Computed values

formula  symmetry  functional  result
Y$_{3}$ReO$_{8}$  P2$_{1}$/c, no. 14  r2SCAN  minimum Re–O interatomic distance 1.79 angstrom; minimum Y–O interatomic distance 2.18 angstrom
Ta$_{2}$Pd$_{3}$  I4/mmm, no. 139  r2SCAN  minimum Ta–Pd interatomic distance 2.77 angstrom; NN Pd–Pd separation 2.82 angstrom
SrCu$_{4}$Sn  F$\bar{4}$3m, no. 216  r2SCAN  NN Cu–Cu separation 2.59 angstrom; minimum Cu–Sn interatomic distance 3.05 angstrom; minimum Sr–Cu interatomic distance 3.05 angstrom
Lu$_{3}$C$_{2}$H  Immm, no. 71  r2SCAN  minimum Lu–C interatomic distance 2.37 angstrom; minimum Lu–H interatomic distance 2.42 angstrom
CaCo$_{2}$SiP  I4mm, no. 107  r2SCAN  minimum Co–P interatomic distance 2.22 angstrom; minimum Co–Si interatomic distance 2.25 angstrom; minimum Ca–P interatomic distance 2.99 angstrom
Pd$_{6}$Pt$_{3}$Al  P2$_{1}$/m, no. 11  r2SCAN  minimum Pd–Al interatomic distance 2.56 angstrom; NN Pd–Pd separation 2.69 angstrom; minimum Pd–Pt interatomic distance 2.72 angstrom
LaYMo2Si2C  Cm  r2SCAN  minimum Mo–C interatomic distance 2.02 angstrom; minimum Mo–Si interatomic distance 2.53 angstrom; NN Si–Si separation 2.55 angstrom; minimum Y–C interatomic distance 2.60 angstrom; minimum La–C interatomic distance 2.74 angstrom
La$_{5}$Sc$_{4}$Ge$_{4}$  I4/m, no. 87  r2SCAN  minimum Sc–Ge interatomic distance 2.85 angstrom; minimum La–Ge interatomic distance 3.24 angstrom
NbWZn$_{4}$  F$\bar{4}$3m, no. 216  r2SCAN  NN Zn–Zn separation 2.46 angstrom; minimum Nb–Zn interatomic distance 2.89 angstrom; minimum W–Zn interatomic distance 2.89 angstrom
Ba$_{2}$Ni$_{4}$Ga$_{3}$Sn  P$\bar{4}$m2, no. 115  r2SCAN  minimum Ni–Ga interatomic distance 2.44 angstrom; minimum Ni–Sn interatomic distance 2.57 angstrom; minimum Ba–Ni interatomic distance 3.29 angstrom
La5Pt  Cm  r2SCAN  minimum La–Pt interatomic distance 2.97 angstrom; NN La–La separation 3.69 angstrom
ZrPtCuSi2  I-4m2  r2SCAN  NN Si–Si separation 2.28 angstrom; minimum Cu–Si interatomic distance 2.39 angstrom; minimum Pt–Si interatomic distance 2.39 angstrom; minimum Zr–Si interatomic distance 2.95 angstrom
KNOF2  Pnma  r2SCAN  minimum N–O interatomic distance 1.11 angstrom; minimum N–F interatomic distance 1.95 angstrom; minimum K–F interatomic distance 2.64 angstrom
NaGa$_{5}$I$_{6}$  C2/m, no. 12  r²SCAN+rVV10  minimum Na–I interatomic distance 3.19 angstrom; minimum Ga–I interatomic distance 3.21 angstrom
RbLiNpBr$_{5}$  C2/c, no. 15  r²SCAN+rVV10  minimum Li–Br interatomic distance 2.49 angstrom; minimum Np–Br interatomic distance 2.88 angstrom; minimum Rb–Br interatomic distance 3.35 angstrom
La$_{2}$Zn  Cmcm, no. 63  r2SCAN  minimum La–Zn interatomic distance 3.18 angstrom
Na$_{2}$Cu$_{4}$S$_{3}$  C2/m, no. 12  r2SCAN  minimum Cu–S interatomic distance 2.25 angstrom; minimum Na–S interatomic distance 2.78 angstrom
Sc3Zn3Al  Imm2  r2SCAN  minimum Zn–Al interatomic distance 2.50 angstrom; NN Zn–Zn separation 2.53 angstrom; minimum Sc–Zn interatomic distance 2.86 angstrom
AuCOCl  Cmcm  r²SCAN+rVV10  minimum C–O interatomic distance 1.13 angstrom; minimum Au–C interatomic distance 1.91 angstrom; minimum Au–Cl interatomic distance 2.27 angstrom
TiTaAlC  P6$_{3}$mc, no. 186  r2SCAN  minimum Ti–C interatomic distance 2.11 angstrom; minimum Ta–C interatomic distance 2.18 angstrom; minimum Ti–Al interatomic distance 2.85 angstrom
YIn2Ga  P4/mmm  r2SCAN  NN In–In separation 3.13 angstrom; minimum Y–Ga interatomic distance 3.13 angstrom
Fe2ZnAl  P4/mmm  r2SCAN  NN Fe–Fe separation 2.58 angstrom; minimum Zn–Al interatomic distance 2.58 angstrom
Rb$_{4}$AuI$_{2}$Br  P2/m, no. 10  r²SCAN+rVV10  minimum Rb–Br interatomic distance 3.45 angstrom; minimum Rb–Au interatomic distance 3.47 angstrom; minimum Rb–I interatomic distance 3.61 angstrom
Y$_{2}$IrAl  P2$_{1}$/m, no. 11  r2SCAN  minimum Ir–Al interatomic distance 2.56 angstrom; minimum Y–Ir interatomic distance 2.83 angstrom
Ba$_{5}$Rh$_{2}$O$_{9}$  P321, no. 150  r2SCAN  minimum Rh–O interatomic distance 1.98 angstrom; minimum Ba–O interatomic distance 2.58 angstrom
Ca$_{2}$AgAu$_{2}$Zn  Ibam, no. 72  r2SCAN  minimum Au–Zn interatomic distance 2.68 angstrom; minimum Ag–Au interatomic distance 2.85 angstrom; minimum Ca–Au interatomic distance 3.06 angstrom
Ta$_{3}$W(PO$_{4}$)$_{6}$  R3, no. 146  r²SCAN+U  minimum P–O interatomic distance 1.49 angstrom; minimum Ta–O interatomic distance 1.94 angstrom; minimum W–O interatomic distance 2.10 angstrom
YScSe$_{3}$  C2, no. 5  r²SCAN+rVV10  minimum Sc–Se interatomic distance 2.69 angstrom; minimum Y–Se interatomic distance 2.80 angstrom
IrCuZnGa  F-43m  r2SCAN  minimum Cu–Zn interatomic distance 2.59 angstrom; minimum Ir–Ga interatomic distance 2.59 angstrom; minimum Ir–Zn interatomic distance 2.59 angstrom
BaY$_{3}$Ru  P6$_{3}$/mmc, no. 194  r2SCAN  minimum Y–Ru interatomic distance 2.73 angstrom; minimum Ba–Y interatomic distance 3.91 angstrom
Tl$_{2}$MnFeCl$_{6}$  C2/m, no. 12  r²SCAN+U+rVV10  minimum Fe–Cl interatomic distance 2.42 angstrom; minimum Mn–Cl interatomic distance 2.49 angstrom; minimum Tl–Cl interatomic distance 3.24 angstrom
Na$_{2}$TlAg$_{3}$Cl$_{6}$  C2/m, no. 12  r²SCAN+rVV10  minimum Ag–Cl interatomic distance 2.65 angstrom; minimum Na–Cl interatomic distance 2.76 angstrom; minimum Tl–Cl interatomic distance 3.04 angstrom